Calculated properties

In<sub>5</sub>GaP<sub>5</sub>As [#25] was studied in DD-RSH-CAM, where its calculated widest gap near the Fermi level equals 1.077 eV and its calculated gap between filled and empty levels equals 1.077 eV.

Co<sub>2</sub>Ni<sub>2</sub>PdPt<sub>5</sub>Cu<sub>6</sub> [#1] was studied in PBEsol, where its volume equals 12.6 Å³ per atom.

Within HSE06, a Mo<sub>W</sub> center in tungsten monohydride [#164] (substitution level 1/18) is found to have a substitution energy of -0.38 eV.

Within HSE06+D3(BJ), an isolated sheet of MoReS<sub>4</sub> [#6] (1L nanosheet) is found to have a calculated smallest direct gap of 1.284 eV and a hole mass (harmonic mean over directions) of 1.007 m_e.

Within PBEsol, Ti<sub>4</sub>SiC<sub>2</sub>S [#187] is found to have a density of states within about 0.2 eV of the Fermi level of 0.341 states/eV per atom, a shear modulus (Hill average) of 138.4 GPa, a Young's modulus (Hill average) of 332.2 GPa, an elastic constant C11 of 340.8 GPa, an elastic constant C12 of 91.49 GPa and an elastic constant C13 of 109.7 GPa.

The (11-20) surface of BaMnPtO6 [P312] (5.1 Å film) was studied in HISS (remark: doubtful: the cells may be in different spin or electronic states, so their differences needn't come from the stated change), where its net moment equals 0.33 μB per atom.

Within HSE06, a Fe<sub>Mn</sub> center (6-fold site) in Cr<sub>3</sub>Mn<sub>3</sub>Te<sub>8</sub> [#166] (substitution level 1/6) is found to have a net spin moment of the cell of 45 μB and a largest spin moment on one atom of 4.533 μB.

A Cd<sub>Zn</sub> center (site 2 of 4) in HgZn<sub>2</sub>SeTe<sub>2</sub> [#156] (substitution level 1/12) was studied in r²SCAN, where its lattice constant a equals 4.348 Å, its lattice constant c equals 21.33 Å, its mean distance from the doped site to its 4 nearest neighbours equals 2.801 Å and its change in volume per atom equals 1.263 %.

Within HSE12s, the (100) surface of FeCoPt4Ni2 [I4/mmm] (5.7 Å film) (remark: doubtful: it includes the strain energy of another functional's geometry) is found to have a surface energy of 1.69 J/m².

Within PBEsol, strontium tellurate [#15] is found to have an energy of formation of -1.84 eV per atom.

The (100) surface of RbMoPO5Cl [P4/nmm] (6.5 Å film) was studied in LDA, where its electron affinity equals 3.93 eV.

A La<sub>Sr</sub> center in SrYGa<sub>4</sub> [#119] (substitution level 1/5) was studied in PBEsol, where its substitution energy equals -0.78 eV.

The (100) surface of TiSiO4 [P-421m] (8.7 Å film) was studied in TM, where its electron affinity equals 5.38 eV.

Within PBEsol, MnHfF<sub>6</sub> [#148] (remark: doubtful) is found to have a hole mass (harmonic mean over directions) of 1.771 m_e.

Within r²SCAN, a neutral Va<sub>Ti</sub> center in Ba<sub>3</sub>Ti<sub>2</sub>SnO<sub>9</sub> [#35] (30-atom supercell, elemental reference states) is found to have a defect formation energy of 15.79 eV.

ZrSnPtS6 [P3m1] was studied in LDA, where its calculated widest gap near the Fermi level equals 0.522 eV and its calculated gap between filled and empty levels equals 0.522 eV.